Compound  Space group  Case  Theory  Remark  Result
YB6  Pm-3m  dilute Ti solute on Y's site  r2SCAN  -  heat of solution ΔH_sol at the solubility limit 2.98 eV; volume difference relative to the pure host 1.7 Å³ per solute atom; solute magnetic moment 1.1 μB
Nb3Si  I-4  isolated Ga impurity  r2SCAN  it replaces Si  heat of solution ΔH_sol at the solubility limit 0.41 eV; volume difference relative to the pure host 2.1 Å³ per solute atom